Computed values

CCSD(T)//ωB97X-D3(BJ) predicts that the gas-phase dissociation AlMePh → AlMe + Ph (remark: not checked against measurements) has a D_0 of 2.32 eV. B2GP-PLYP-D3(BJ)//ωB97X-D3(BJ) predicts that the gas-phase dissociation GeMe2Et → GeMe2 + C2H5 (remark: not checked against measurements; a structure keeps a stray imaginary mode) has a D_0 of 1.91 eV. B2GP-PLYP-D3(BJ)//ωB97X-D3(BJ) predicts that the gas-phase dissociation ZnMe(iBu) → Zn(iBu) + CH3 (remark: not checked against measurements) has a D_0 of 3.02 eV. ωB97M-V//ωB97X-D3(BJ) predicts that the gas-phase dissociation HMe-amd → CH3NHC(CH3)NCH2 + H (parent molecule: N,N'-dimethylacetamidine) (remark: not checked against measurements) has a D_0 of 3.65 eV. PBE0-D3(BJ)//ωB97X-D3(BJ) gives the gas-phase dissociation HfI → Hf + I (remark: not checked against measurements; includes a large, rough spin-orbit shift; an atom's spin-orbit lowering may be too small) a D_0 of 3.46 eV. ωB97M-V//ωB97X-D3(BJ) predicts that CoFCl₂ → CoFCl + Cl (gas phase) (remark: not checked against measurements) has a D_0 of 1.83 eV. r2SCAN-D4//ωB97X-D3(BJ) gives the gas-phase dissociation BCl2(OMe) → BCl(OMe) + Cl (remark: not checked against measurements) a D_0 of 5.02 eV. r2SCAN-D4//ωB97X-D3(BJ) predicts that RhCl(CO)₃ → RhCl(CO)₂ + CO (gas phase) (remark: not checked against measurements) has a D_0 of 1.42 eV. B2GP-PLYP-D3(BJ)//ωB97X-D3(BJ) gives the gas-phase dissociation EtCOMe → CH3C(O)CH2 + CH3 (parent molecule: 2-butanone) (remark: not checked against measurements) a D_0 of 3.51 eV. ωB97M-V//ωB97X-D3(BJ) gives the gas-phase dissociation WCl5(OMe2) → WCl4(OMe2) + Cl (remark: not checked against measurements) a D_0 of 2.61 eV. ωB97M-V//ωB97X-D3(BJ) gives Ni(CO)(PF₃) → Ni(PF₃) + CO (gas phase) (remark: not checked against measurements) a D_0 of 1.67 eV. B2GP-PLYP-D3(BJ)//ωB97X-D3(BJ) gives the gas-phase dissociation GeMe3(iPr) → GeMe3 + iPr (remark: not checked against measurements) a D_0 of 3.14 eV. B2GP-PLYP-D3(BJ)//ωB97X-D3(BJ) predicts that the gas-phase dissociation Mo(NtBu)(NMe2) → Mo(NMe2) + NtBu (remark: not checked against measurements) has a D_0 of 5.07 eV. CCSD(T)//ωB97X-D3(BJ) gives the gas-phase dissociation HNSi → NH + Si (parent molecule: iminosilylene) (remark: not checked against measurements) a D_0 of 6.49 eV. CCSD(T)//ωB97X-D3(BJ) gives H₂O₂ → HO₂ + H (gas phase) (parent molecule: hydrogen peroxide) (remark: not checked against measurements) a D_0 of 3.67 eV. B2GP-PLYP-D3(BJ)//ωB97X-D3(BJ) predicts that the gas-phase dissociation Ru(PhEt)(cod) → Ru(PhEt) + cod (PhEt: ethylbenzene, cod: 1,5-cyclooctadiene) (remark: not checked against measurements) has a D_0 of 4.25 eV. PBE0-D3(BJ)//ωB97X-D3(BJ) gives the gas-phase dissociation MgCl(OMe) → Mg(OMe) + Cl (remark: not checked against measurements) a D_0 of 4.65 eV. B2GP-PLYP-D3(BJ)//ωB97X-D3(BJ) gives GeCl₃ → GeCl₂ + Cl (gas phase) (remark: not checked against measurements) a D_0 of 1.91 eV. r2SCAN-D4//ωB97X-D3(BJ) predicts that B(SiH₃)₃ → B(SiH₃)₂ + SiH₃ (gas phase) (remark: not checked against measurements) has a D_0 of 3.25 eV. PBE0-D3(BJ)//ωB97X-D3(BJ) predicts that the gas-phase dissociation GaMeCl2 → GaCl2 + CH3 (remark: not checked against measurements) has a D_0 of 3.11 eV. B2GP-PLYP-D3(BJ)//ωB97X-D3(BJ) gives the gas-phase dissociation SiH2Et → SiH2 + C2H5 (remark: not checked against measurements) a D_0 of 2.62 eV. CCSD(T)//ωB97X-D3(BJ) predicts that the gas-phase dissociation CrO2I2 → CrO2I + I (remark: not checked against measurements; some of this molecule's thresholds have a large triples correction; spin-contaminated) has a D_0 of 2.28 eV. ωB97M-V//ωB97X-D3(BJ) predicts that the gas-phase dissociation FeCp(OH) → FeCp + OH (remark: not checked against measurements; a ground state's spin is unsure) has a D_0 of 4.62 eV. r2SCAN-D4//ωB97X-D3(BJ) predicts that the gas-phase dissociation CF3 → CF2 + F (remark: not checked against measurements) has a D_0 of 3.97 eV. PBE0-D3(BJ)//ωB97X-D3(BJ) predicts that the gas-phase dissociation SiCl2(NEt2) → SiCl2 + NEt2 (remark: not checked against measurements) has a D_0 of 2.30 eV. ωB97M-V//ωB97X-D3(BJ) predicts that the gas-phase dissociation BF3(OMe2) → BF2(OMe2) + F (remark: not checked against measurements) has a D_0 of 7.49 eV. CCSD(T)//ωB97X-D3(BJ) predicts that the gas-phase dissociation Mo(NH2) → Mo + NH2 (remark: not checked against measurements; a structure keeps a stray imaginary mode) has a D_0 of 2.70 eV. r2SCAN-D4//ωB97X-D3(BJ) predicts that the gas-phase dissociation BMe(OMe)2 → BMe(OMe) + OCH3 (remark: not checked against measurements) has a D_0 of 5.38 eV. CCSD(T)//ωB97X-D3(BJ) predicts that the gas-phase dissociation SiMeBr2 → SiMeBr + Br (remark: not checked against measurements) has a D_0 of 2.58 eV. B2GP-PLYP-D3(BJ)//ωB97X-D3(BJ) predicts that BCl(NH₃) → B(NH₃) + Cl (gas phase) (remark: not checked against measurements) has a D_0 of 4.84 eV. B2GP-PLYP-D3(BJ)//ωB97X-D3(BJ) predicts that the gas-phase dissociation Ga(CH2SiMe3)Cl2 → GaCl2 + CH2SiMe3 (remark: not checked against measurements) has a D_0 of 3.32 eV. r2SCAN-D4//ωB97X-D3(BJ) gives the gas-phase dissociation Zn(GeH3)Cl → ZnCl + GeH3 (remark: not checked against measurements) a D_0 of 2.88 eV.